Within DFT (PBEsol), the step along [1-10] on the (110) surface of Ir in Fm-3m (unreconstructed, one layer high, from the vicinal (3 3 -1) surface with terraces 5.8 Å wide) is found to have a drop in ledge energy per repeat length on geometry optimization of 6 meV, an additional missing neighbours per period along the step compared with the terraces (within 3.25 Å) of 0.00, a periodicity L along the step direction of 2.71 Å and a step height of 1.36 Å.

Within DFT (PBEsol), the B step (close-packed, with a triangular microfacet) on the (111) surface of Pt in Fm-3m (unreconstructed, one layer high, from the vicinal (221) surface with terraces 8.0 Å wide) is found to have a drop in ledge energy per repeat length on geometry optimization of 263 meV, an additional missing neighbours per period along the step compared with the terraces (within 3.32 Å) of 2, a periodicity L along the step direction of 2.77 Å and a step height of 2.26 Å.